| Compound | Theory | Remark | Result |
|---|---|---|---|
| melt-quenched amorphous Al₂O₃–B₂O₃–SiO₂ (57.8 mol% Al₂O₃, 14.7 mol% B₂O₃, 27.6 mol% SiO₂) | r2SCAN+rVV10 | a learned potential made the glass | ρ 2.821 g/cm^3; modulus of elasticity in tension 115 GPa; average coordination number of the cations 4.23; bond length (mean) 1.729 Å; energy of formation -3.04 eV/atom |
| melt-quenched amorphous Si₀.₆₈Al₀.₃₂O₁.₂N₀.₄₂ | r2SCAN+rVV10 | a learned potential made the glass | ρ 2.795 g/cm^3; modulus of elasticity in tension 140 GPa; average coordination number of the cations 4.07; bond length (mean) 1.714 Å; energy of formation -2.47 eV/atom |
| melt-quenched amorphous HfO₂–Al₂O₃–Ta₂O₅ (69.3 mol% HfO₂, 24.8 mol% Al₂O₃, 5.9 mol% Ta₂O₅) | r2SCAN meta-GGA | a learned potential made the glass | static dielectric constant 14.4 |
| melt-quenched amorphous Hf₀.₅₂La₀.₂₈Al₀.₂O₀.₉₇N₀.₅₂ | r2SCAN+rVV10 | a learned potential made the glass | ρ 7.595 g/cm^3; modulus of elasticity in tension 121 GPa; average coordination number of the cations 5.65; bond length (mean) 2.212 Å; energy of formation -2.89 eV/atom |
| melt-quenched amorphous ZnO–HfO₂–In₂O₃–Ga₂O₃ (37.2 mol% ZnO, 34.6 mol% HfO₂, 15.4 mol% In₂O₃, 12.8 mol% Ga₂O₃) | r2SCAN+rVV10 | a learned potential made the glass | ρ 6.937 g/cm^3; modulus of elasticity in tension 102 GPa; average coordination number of the cations 5.13; bond length (mean) 2.047 Å; energy of formation -2.37 eV/atom |
| amorphous Al60Y33Si7 oxide | r2SCAN with HSE06's shift | a learned potential made the glass | theoretical optical band gap E_g from the Tauc plot 5.92 eV; index of refraction at 633 nm 1.770 |
| amorphous Al55Ti29La16 oxide | r2SCAN with HSE06's shift | a learned potential made the glass | theoretical optical band gap E_g from the Tauc plot 4.41 eV; index of refraction at 633 nm 1.939 |
| melt-quenched amorphous HfO₂-ZrO₂ (41 mol% ZrO₂, balance HfO₂) | r2SCAN+rVV10 | a learned potential made the glass | ρ 7.826 g/cm^3; modulus of elasticity in tension 149 GPa; average coordination number of the cations 6.49; bond length (mean) 2.118 Å; energy of formation -3.70 eV/atom |